{"compound": "Zr3GeP", "space_group": "P1", "system": "Cm order with 38% unlike pairs", "method": "PET-OMAD-S (machine-learned potential)", "energy relative to the Cmcm order [meV/atom]": 108.4}
{"compound": "CH4As2Te", "space_group": "No. 14", "method": "r2SCAN+D3(BJ)", "hole mass (harmonic mean over directions) [m_e]": 3.759}
{"compound": "V3NbMn2", "space_group": "No. 123", "method": "SevenNet-l3i5 (machine-learned potential)", "volume [Å³/atom]": 13}
{"compound": "Co3Fe", "space_group": "No. 59", "method": "HSE", "net magnetic moment [μB/atom]": 2.2}